First-principles data

crystal; space group; system; theory; volumetric change [%]
Hf2SnS4Se2; P3m1; at 0.5 GPa; HSE06+D3; -2.306
TiNb₃S₄Se₄; P3m1, trigonal; under 3 GPa pressure; r2SCAN+D3(BJ); -5.799
1T-VS₂; P3̄m1, trigonal; under 6 GPa pressure; r2SCAN+D3(BJ); -9.193
Zn₂HgS₂Te; I4̄m2, tetragonal; under 6 GPa pressure; HSE06; -8.093
In₂ZrCl₆; P3̄1m, trigonal; under 3 GPa pressure; r2SCAN+rVV10; -14.36
BaLaMn2S5; P4/mmm; at 4 GPa; PBEsol; -8.215
Ga7N3As4; R3m; at 4 GPa; r²SCAN; -3.853
C₃H₆N₈; P1̄, triclinic; under 0.5 GPa pressure; r2SCAN+D3(BJ); -2.168
ScPt₂Cd; P4/mmm, tetragonal; under 20 GPa pressure; r²SCAN; -9.586
Zr2Sn2S5Se3; P3m1; at 8 GPa; HSE06+D3; -16.14
ordered TaSnS₃.₅Se₀.₅; P3m1, trigonal; under 2 GPa pressure; r2SCAN+D3(BJ); -4.864
C₅FeO₅; C2/c, monoclinic; under 6 GPa pressure; r2SCAN+D3(BJ); -20.84
Ba₂Pt₃CuSn₄; P4̄m2, tetragonal; under 1 GPa pressure; r²SCAN; -1.152
ordered Mg₀.₂Cd₀.₄Hg₀.₄S; R3m, rhombohedral; under 8 GPa pressure; r²SCAN; -10.04
CrGeAl₂; I4/mmm, tetragonal; under 5 GPa pressure; PBEsol; -4.147
Sn2PtS3Se3; P3m1; at 4.5 GPa; HSE06+D3; -11.38